r2SCAN+U shifted to the HSE06 gap run on LiMoF4 (P21/c) finished: refractive index (589 nm, 27° from c) = 1.60, refractive index along the b axis at 589 nm = 1.61, refractive index for 589 nm light polarised at an angle of 50° to the a-axis = 1.64
r2SCAN+rVV10 shifted to the HSE06 gap run on Ba2GeBr6 (P21/c) finished: refractive index for 589 nm light polarised at an angle of 6° to the a-axis = 2.09, n (λ = 589 nm, E nearly ⊥ ab) = 2.12, refractive index along the b axis at 589 nm = 2.13